Simulation summary

formula	system	theory	closest C···Ru contact, C of the molecule to Ru of the surface [Å]	precursor Hf height above the top non-hydrogen atom of the undisturbed layer [Å]	q_Bader of the adsorbed molecule [e]
bare Ru(0001)	(cyclopentadienyl)tris(dimethylamido)hafnium adsorbed on a full inhibitor layer of C6H6 (bound by C6H6 → C6H6*; 2.5 per nm²), less one molecule per cell,, 1.57 nm² cell	r2SCAN+rVV10	2.16	2.1	-0.38